DFT results

formula, space group, measured, functional, remark, net magnetization [μ_B/atom]
monoclinic potassium scandium tin sulfide KScSnS₄, "P2₁/m, No. 11", -, PBE, -, 0.0
Sc6NiSi3, P21/m, -, PBE, -, 0.0
tetragonal potassium barium oxide K₄BaO₃, "I4̄m2, No. 119", -, HSE06, -, 0.0
Ir4B5, C2/m, -, PBE, -, 0.0
hexagonal Gd-Ni-In compound GdNiIn, "P6̄2m, No. 189", -, r2SCAN, -, 2.5
orthorhombic Al(OH)₂F·2H₂O, "Imm2, No. 44", -, r²SCAN+rVV10, -, 0.0
hexagonal rubidium antimonide Rb₃Sb₇, "P6₃mc, No. 186", -, r2SCAN, -, 0.0
tetragonal rubidium copper fluoride Rb₇CuF₉, "P4/mmm, No. 123", -, r2SCAN, the magnetic order is undecided, 0.1
monoclinic BaNdON, "P2₁/c, No. 14", -, PBE, 4f moments left out, 0.0
Hf₂AlN MAX phase, -, -, r2SCAN, -, 0.0
full-Heusler Cu₂MnIn, -, saturation moment per atom 0.988 μB (L2_1), PBE, -, 0.9
tetragonal thorium tin oxide Th₂SnO₂, "I4/mmm, No. 139", -, PBE, -, 0.0